Simulation summary

* clean silicon (001) surface with a 2×1 reconstruction, reaction Bi (adatom) + Si (top layer) → Bi (top layer) + Si (adatom) (an adatom's exchange into the top layer), 2.36 nm² cell: rev-vdW-DF2//r2SCAN+rVV10 (remark: not checked against measurements) forward reaction barrier, E_a,fwd 1.08 eV, reverse barrier 1.21 eV
* a single Mg adatom at a B step (with a triangular microfacet) of Mg(0001): RPBE E(step foot) − E(terrace) -0.622 eV
* CH2CHCH surface species on a NiAl(100) slab with aluminum termination: r2SCAN+rVV10//rev-vdW-DF2 (remark: the same calculation in rev-vdW-DF2 missed its lab check) formation energy with CH4(g) and H2(g) as reference states 2.21 eV
* AlCTa2 (P6_3/mmc, hexagonal), V_Ta–Cl complex, Cl next to 3 Al and 1 Ta, including the vacancy's formation, Cl taken from Cl2 gas, removed Ta referred to the pure element: r2SCAN (remark: not checked against measurements) heat of solution without zero-point correction 3.79 eV, ZPE-corrected solution energy 3.82 eV
* Mg-doped polar orthorhombic Hf0.75Zr0.25O2 (Pca2₁) with Mg on 6.25% of cation sites and charge-compensating vacancies on 3.12% of O sites, stress-free, one quasi-random Hf23Zr7Mg2O62 cell: HSE06 (remark: not checked against measurements) Hill bulk modulus, B_H 207 GPa, shear modulus (Voigt–Reuss–Hill average) 102 GPa
* amorphous In-Ga-Zn oxide (In:Ga:Zn = 2:3:1), O atom (bonded to 3 Ga; 2.48 Å from the defect) at an O vacancy holding one H (charge -1; as H on metal; the missing O was bonded to 2 In and 2 Ga; nearest metals In at 1.6 Å, In at 2.1 Å, Ga at 2.2 Å, Ga at 2.3 Å and Zn at 3.4 Å): r2SCAN (remark: such values missed their lab check; a learned potential made the glass; metals trap two of the electrons, and in HSE06 such forms are almost never as stable as charge +1) ¹⁷O quadrupole coupling constant (C_Q) 4.62 MHz, EFG asymmetry parameter η 0.73
* In-Zn-O in the amorphous phase (In:Zn at. ratio 2:1), Zn atom (bonded to 5 O at 1.99 to 2.20 Å), defect-free, quenched sample 7: r2SCAN (remark: such values missed their lab check; a learned potential made the glass) nuclear quadrupole coupling constant C_Q of ⁶⁷Zn -21.0 MHz, EFG asymmetry parameter η 0.83
* Ti(CH3)2 adsorbed on Si/Ti-terminated C54-TiSi2(131) (axes a < b < c): rev-vdW-DF2 net charge of the adsorbed species by Bader analysis 0.18 e, change in work function due to adsorption of one adsorbate per 1.11 nm² -0.52 eV, largest harmonic frequency of the adsorbed species 2957 cm^-1
* interfacial Mg at coincident Mo(110)/TiN(001), one solute atom per 0.84 nm², matched at 12:10 surface cells, rotated by 26.2°, TiN strained by -1.9% and -4.1%: PBEsol (remark: not checked against measurements; an idealized interface, with no sites tried inside the TiN) solute binding energy at the most stable site relative to a substitutional site in bulk Mo, negative if bound -0.71 eV
* SnSSe on ZrSe2 with the S plane at the interface (S-Sn-Se upward), midway between AbC AcB and AbC BaC stacking, sites lettered from the bottom, anions in capitals, strained to a common lattice: rev-vdW-DF2 (remark: not checked against measurements; rough, as the gap is nearly or fully closed; sensitive to the choice of valence shells) total energy relative to the AbC AcB stacking 21.72 meV per unit cell, vertical separation between the closest atomic planes of neighboring layers 3.077 Å
* bare GaAs(110) surface, surface Ga atom (bonded to 3 As, and to O of the adsorbate; 0.5 Å below the adsorbate-free surface's top heavy atom) beside reacted H2O2 (split into H2O (on Ga) and O (on As and Ga)), coverage 0.74 per nm²: r2SCAN+rVV10 (remark: other products may be lower) distance from Ga to its nearest bonded As neighbour 2.40 Å, d_max(Ga–As) 2.45 Å, interatomic distance of the Ga-O bond (substrate to adsorbate) 2.10 Å
* GaN(10-10) passivated by one OH on each outermost Ga and one H on each outermost N, with 4.1 HCl per nm² adsorbed, removal of one surface atom as NH3(g), 0.99 nm² cell: r2SCAN+rVV10 (remark: not checked against measurements; a rebuilt layer, which a real surface needn't reach; an upper bound) minimum removal energy over the sites sampled, any ligands coming from the surface 1.78 eV
* O vacancy with added F near the interface of SiO2 on the polar faces of 4H-SiC (model 3), 0.8 Å into the amorphous SiO2 from interface 1, the Si face, (0001), of 4H-SiC against SiO2: HSE06 (remark: one site in one model; shallow levels aren't counted; the passivant doesn't stay bonded at the defect; its depth differs with its charge) favoured charge state with the Fermi energy at the 4H-SiC VBM 1 e, defect charge state with the Fermi level at the conduction band edge of 4H-SiC -1 e
* pristine Si(100) in the p(2×2) asymmetric-dimer structure, band of the rock of CH3 bonded to Si (mixed with the antisymmetric Si-C stretch of CH3 bonded to Si; the 2nd highest in wavenumber of 3 such; one mode per cell) at the reacting site after the step SiMe3Cl → SiMe3* + Cl*, 1.2 nm² cell: PBEsol (remark: not checked against measurements; the product may have lower forms) IR intensity per cell with the field normal to the surface 0.6 km/mol
* 4H-carborundum, pair made of a C antisite on the Si site and a vanadium atom occupying a Si lattice site, 4H polytype, charge 0, C1 symmetry, local vibrational mode: the 5th highest of 6, mostly of atoms other than the defect's C, in a phonon gap: r2SCAN (remark: its lab check passed, but had no case like this) harmonic vibrational frequency 680 cm^-1, vibrational frequency in the harmonic approximation with the defect's C labelled as ¹³C rather than ¹²C 679 cm^-1, ω_harm (¹²C → ¹³C at one C 1.69 Å from defect C) 667 cm^-1
* fluorite calcium difluoride, Ag_i, with the pure elements as reservoirs: r2SCAN with HSE06 band edges (remark: a lower state may be missing; not checked against measurements) E_form (E_F at midgap) 3.08 eV, stable charge state q at midgap E_F 1 e
* zinc-blende ZnS (F-43m), Na on Zn's site next to Na on Zn's site, charge 0, atom: Na with 4 S at 2.60 to 2.73 Å, part of the defect: r2SCAN ΔSCF (remark: such values missed their lab check, which had only other elements) Na 1s binding energy minus that of sodium substituting for zinc in charge state -1 1.42 eV, initial-state Na 1s binding-energy shift with respect to the Na_Zn defect with charge -1 1.26 eV, Na 1s XPS shift due to final-state effects (referenced to sodium substituting for zinc in the -1 charge state) 0.16 eV
* Ir(111), with a quarter layer of O in fcc hollows (2×2), band of the skeletal bend at CH bonded to two C and Ir (the 2nd highest in wavenumber of 4 such; one mode per cell) at the reacting site after the step RuCp2 → Ru(C5H5)* + C5H5*, 1.0 nm² cell: r2SCAN+rVV10 (remark: the product may have lower forms) share of the assigned vibration in the band 75 %
* an isolated pair of neutral Os and Hg atoms, lowest electronic state found, relative to the separate atoms: scalar-relativistic MP2 (remark: not checked against measurements; lacks spin-orbit coupling, which matters here) interaction energy at a separation of 1.2 Å 139.1 eV, interaction energy at a separation of 1.3 Å 90.86 eV, interaction energy at a separation of 1.4 Å 59.72 eV, interaction energy at a separation of 1.5 Å 39.65 eV, interaction energy at a separation of 1.6 Å 26.65 eV, interaction energy at a separation of 1.8 Å 11.25 eV
* PbTiO3 (perovskite, 8 f.u. cell, 2 Zr in place of Ti), one quasi-random cell, stress-free, space group P4mm: r2SCAN+rVV10 (remark: not checked against measurements; functionals give different forms of the perovskite cell) maximum displacement of oxygen atoms from their ideal sites 0.16 Å
* In-Ga-O in the amorphous phase (In:Ga at. ratio 3:1), In atom (with a share of the trapped electrons; neighbours O at 2.10, 2.15 and 2.24 Å; nearest metal In at 2.95 Å; 3.26 Å from the defect) at interstitial H (charge -1; as a hydroxyl; nearest metals Ga at 2.3 Å, In at 2.7 Å, In at 2.8 Å, In at 2.9 Å and In at 3.1 Å): r2SCAN (remark: not checked against measurements; a learned potential made the glass; metals trap two of the electrons, and in HSE06 such forms are almost never as stable as charge +1; includes a lasting rearrangement of the glass; without the cell's charged background, about 0.2 eV higher per unit of positive charge; with the core hole its sign may differ) initial-state In 1s core-level shift (CLS) from the mean In binding energy in the defect-free film 0.46 eV, In 1s binding energy shift in the initial-state approximation, relative to the same atom without the defect 0.20 eV
* otherwise H-terminated AlN(0001), reaction AlCH3(g) + NH2* → NH(AlH(CH3))* (insertion in a surface bond) at a surface Al atom, H on three top atoms in four, a neighbouring Al bears H, 1.00 nm² cell: RPBE//r2SCAN+rVV10 (remark: not checked against measurements; the path was followed in a higher electronic state; the surface has already gained unpaired spins; the surface rearranged as it relaxed) binding energy before reaction (negative if bound) -1.51 eV
* aqueous equilibrium [Co(C10H12N2O8)(H2O)]²⁻ ⇌ [Co(C10H12N2O8)(OH)]³⁻ + H⁺, ligand, in any protonation state: ethylenediaminetetraacetate: ωB97M-V/SMD//B3LYP-D4 with no outer waters and a literature proton hydration energy (remark: this method missed its lab check; the method's mean absolute error on like measurements is 4.1 log units) acid ionization constant (pK_a) at 25 °C 17.1, standard-state reaction Gibbs free energy (25 °C) 97.7 kJ mol⁻¹
* HNMe2 adsorbed on Ge(100)-(2×1), with one SH and one H on each dimer, and every SH on the same side of the row, coverage 0.78 per nm², intact: rev-vdW-DF2//r2SCAN+rVV10 (remark: not checked against measurements; at best metastable, as a reacted form is lower in r2SCAN+rVV10) ΔE_ads (negative means binding) -0.39 eV
* amorphous In-Ga-Zn-O (In:Ga:Zn = 2:1:1), O atom (bonded to 2 In and 1 Ga; 2.81 Å from the defect) at an O vacancy holding one H (charge -1; as H on metal; the missing O was bonded to 3 In and 1 Zn; nearest metals Zn at 1.7 Å, In at 1.9 Å, In at 2.0 Å, In at 2.4 Å and Ga at 3.7 Å): LAK on r2SCAN geometries (remark: such values missed their lab check; a learned potential made the glass; it may ionize in a larger cell; metals trap two of the electrons, and in HSE06 such forms are almost never as stable as charge +1; the sign means little, as η is near 1) ¹⁷O quadrupole coupling constant (C_Q) -4.18 MHz
* amorphous In-Ga-Zn-O (In:Ga:Zn = 3:1:1), Zn atom (bonded to 3 O; 3.36 Å from the defect) at an O vacancy holding one H (charge -1; as H on metal; the missing O was bonded to 2 In and 2 Zn; nearest metals Zn at 1.7 Å, In at 2.2 Å, Zn at 2.3 Å, In at 2.6 Å and Zn at 3.7 Å): HSE06 on r2SCAN geometries (remark: such values missed their lab check; a learned potential made the glass; it may ionize in a larger cell; metals trap two of the electrons, and in HSE06 such forms are almost never as stable as charge +1) nuclear quadrupole coupling constant C_Q of ⁶⁷Zn 46.4 MHz
* interstitial hydrogen in low-density amorphous InGaZnO4 (5.53 g/cm³), 168-atom sample no. 8: HSE06 + transition-state theory with r2SCAN prefactors (remark: a learned potential made the glass; the activation energy is too high, to judge by measurements) log10 D (cm²/s) at 100 °C, E_F at the CBM, with trapping in charge state -1 -18.8, log10 D (cm²/s) at 200 °C, E_F at the CBM, with trapping in charge state -1 -15.0, log10 D (cm²/s) at 300 °C, E_F at the CBM, with trapping in charge state -1 -12.6, log10 D (cm²/s) at 400 °C, E_F at the CBM, with trapping in charge state -1 -10.9
* the reaction Rh(MeCp)(chd)* → Rh(cyclo[C(CH2)CHCHCHCH])(chd)* + H* on Rh(100), chd: 1,3-cyclohexadiene: harmonic transition-state theory on RPBE//rev-vdW-DF2 (remark: an adsorbed state has a lower form, perhaps behind a barrier; the reactant is unbound in this method, so this means little) log10 of the rate constant of the forward reaction in s⁻¹ at 200 °C 9.1, log10 of the rate constant of the forward reaction in s⁻¹ at 300 °C 9.8, log10 of the rate constant of the forward reaction in s⁻¹ at 400 °C 10.2
* K-doped polar orthorhombic HfO2 (Pca2₁) with K on 6.25% of cation sites and charge-compensating vacancies on 4.69% of O sites, stress-free, one quasi-random Hf30K2O61 cell: r2SCAN (remark: the polar phase is strongly distorted) direction-averaged clamped-strain static permittivity 23.2, ε_aa(0) at fixed strain, a being the long axis 21.2, clamped static relative permittivity along b 23.3, ε_33^S (static, polar axis c) 25.3
* SiHCl2* on Ni/Si-terminated NiSi(111) bearing 1.9 pre-adsorbed 1-dimethylamino-2-propoxide (dmap) ligands per nm², 1.54 nm² cell, dmap: 1-dimethylamino-2-propoxide: r2SCAN+rVV10//rev-vdW-DF2 (remark: the same calculation in rev-vdW-DF2 missed its lab check on clean surfaces; the layer has a lower arrangement that the search missed; the clean surface's cell may differ in width) E_ads − E_ads(clean surface), positive if weaker -0.14 eV
* step SiH3Cl* → SiH2Cl* + H* on Cl-precovered CsCl-type RuSi(110) (Ru/Si termination, 7.2 Cl nm⁻²), 0.97 nm² cell: rev-vdW-DF2 (remark: this method missed its lab check on clean surfaces' barriers; the surface itself rearranges; the layer rearranges into a higher form than its reference, and a lower one may exist) reverse activation energy relative to the separately adsorbed products 0.33 eV, E_a,app (from the gas-phase reactant) -0.55 eV, TS energy shift, covered minus clean surface, gas-referenced 0.80 eV
* ZrC (Fm-3m), Cd migration by the vacancy mechanism, on Zr's site, paired with a vacancy of Zr: optB86b-vdW on r2SCAN geometries (remark: not checked against measurements) solute–vacancy binding energy (positive = attractive) 3.30 eV